Calculated properties

La$_2$Pt$_3$PdSn$_2$ [P3m1, #156] was studied in rSCAN, where its density of states within about 0.4 eV of the Fermi level equals 0.566 states/eV per atom.

Within DFT (PBEsol), the (10-10) NiCu$_2$ surface [P-3m1, #164] (10.8 Å film) is found to have a work function of 4.8 eV.

Indium on the cadmium site (InCd) in Rb$_2$CdZnF$_6$ [Fm-3m, #225] (1 in 4) was studied in DFT (PBEsol) (remark: doubtful), where its net spin moment of the cell equals 0.407 μB and its largest spin moment on one atom equals 0.095 μB.

Within DFT (PBEsol), the (110) ZnInSn surface [F-43m, #216] (13.9 Å film) is found to have a work function of 4.2 eV.

Within DFT (PBEsol), Ti$_5$VRh$_6$ [Immm, #71] is found to have a density of states within about 0.4 eV of the Fermi level of 0.765 states/eV per atom.

Within PBEsol+SOC, NdScGe [I4/mmm, #139] is found to have a magnetic moment of 1.3 μB per atom.

A neutral ruthenium vacancy (VRu) in Y$_2$RuNi [Fm-3m, #225] (32-atom cell, from the pure elements) was studied in mBEEF (remark: doubtful: it includes the strain energy of another functional's geometry), where its formation energy equals 0.8 eV.

Within hybrid DFT (HSE06), the (010) BaPbHgO$_2$Br$_2$ surface [Cm, #8] (8.2 Å film) is found to have an ionization energy of 5.9 eV.